## BiAsSe2Te, sheet, two layers, turned 180°, Te over Bi
DFT (LDA) results
remark: doubtful
ionization potential: 5.76 eV

## ZrSSe, sheet, two layers, parallel, S over Se
optB88-vdW results
remark: doubtful
ionization potential: 6.05 eV